Computed values

3C-SiC (110) contacted by NbCrN by r2SCAN => interface energy E_int 0.92 J/m²
Ge (110) contacted by VAu2 by r2SCAN => interface energy E_int 0.79 J/m²
AlP (110) (F-43m) on LaScO3 (100) (Pnma) by r²SCAN+rVV10 => ideal work of separation (W_sep) 2.01 J/m², smallest cross-interface atomic separation 1.79 Å, interface dipole potential step ΔV 1.90 eV
MoN on GaN(0001) by r²SCAN with HSE06 band edges (remark: this method failed its lab check) => Schottky barrier to the conduction band 0.57 eV, Schottky barrier to the valence band 2.59 eV
Sb2Te (0001) (P-3m1) on Cu3Sn (021) (Pmmn) by r²SCAN+rVV10 => ideal work of separation (W_sep) 0.74 J/m², smallest cross-interface atomic separation 2.60 Å, ΔΦ (Sb2Te relative to Cu3Sn) -0.33 eV
film of LiI (110) (Fm-3m) on Ba3W2O9 (01-12) (R-3c) by r²SCAN+rVV10 with HSE06 band edges => VBO (LiI − Ba3W2O9) 1.74 eV, CBO (LiI − Ba3W2O9) 1.78 eV
Fm-3m HoS(100) on C2/m Ga2O3(100) by r²SCAN+rVV10 (remark: this method failed a lab check: work of separation) => ideal work of separation (W_sep) 1.05 J/m²
P-3m1 PdTe2(0001) on P63/mmc AuSn(10-10) by r²SCAN+rVV10 => ideal work of separation (W_sep) 0.79 J/m², smallest cross-interface atomic separation 2.80 Å, ΔΦ (PdTe2 relative to AuSn) 0.53 eV